Crystal & Space group & Case & measured & Theory & Remark & Result \\
\hline
Zr$_2$InC MAX phase & - & gallium-for-indium substitution (Ga$_{\mathrm{In}}$), substitution level 1/8 & - & r2SCAN meta-GGA & - & substitutional energy 0.13 eV \\
GaAl$_5$As$_6$ & #8 & germanium-for-arsenic substitution (Ge$_{\mathrm{As}}$) (site 2 of 6), substitution level 1/18 & - & HSE06 hybrid DFT & doubtful & net spin magnetic moment per cell 1 μB \\
TiW2 & Fmmm & (100) surface, 7.8 Å film & - & DFT (PBEsol) & - & D(E) averaged from about 0.2 eV below to about 0.2 eV above E$_F$ 0.992 states/eV per atom \\
ThIr3B2 & P6/mmm & - & band gap = 0 eV (hP6 (CaCu5 type), a metal, no gap) & optB88-vdW & - & calculated energy band gap 0.00 eV \\
GeSiO$_4$ (100) surface & #4 & slab thickness = 4.3 Å & - & DFT (PBEsol) & - & ionization potential (IP) 8.37 eV \\
Li2TaNbS6 & R3 & neutral Nb-on-Li antisite (site 2 of 2), 30-atom cell, from the pure elements & - & DFT-LDA & doubtful: it includes the strain energy of another functional's geometry & E$_{form}$ 0.07 eV \\
pyrochlore La$_2$Hf$_2$O$_7$ & - & - & - & DFT (PBE) & - & m$_e$* 2.42 mₑ \\
GeSi$_3$O$_8$ (100) surface & #65 & slab thickness = 9.1 Å & - & r2SCAN meta-GGA & doubtful: it includes the strain energy of another functional's geometry & surface formation energy 1.50 J/m2 \\